| formula | space group | case | theory | result |
|---|---|---|---|---|
| Al4ScCuO8 | R3m | - | HSEsol | theoretical direct band gap 3.014 eV; modulus of rigidity (Hill average) 95.61 GPa; modulus of elasticity (Hill average) 247.8 GPa; C11 331.9 GPa; C12 125.2 GPa; C13 125.7 GPa |
| NiCu2SiO4 | P2/m | -0.8% axial strain in the [001] direction | HLE17 | largest atomic spin magnetic moment 1.548 Bohr magnetons |
| Al2CaSe3S | Ccc2 | - | HSE | theoretical electronic band gap 4.10 eV |
| GeS2 | I-42d | under biaxial strain of -1.5% in the (001) plane | HISS | theoretical direct band gap 4.550 eV; E_strained − E_unstrained 0.633 meV atom⁻¹; ⟨σ_∥⟩ (tension positive) -0.286 GPa |